{"compound": "zinc-blende CdS", "space_group": "F-43m", "lab value": "electronic permittivity = 5.27 (zincblende), refractive index = 2.5 (hawleyite, at 589 nm)", "method": "DFT-PBEsol", "remark": "doubtful", "mean electronic relative permittivity": 6.525, "long-wavelength refractive index (mean over directions)": 2.554}
{"compound": "Cs5KCl6", "space_group": "C2/m, no. 12", "method": "DFT (LDA)", "mean electronic relative permittivity": 3.104, "long-wavelength refractive index (mean over directions)": 1.762}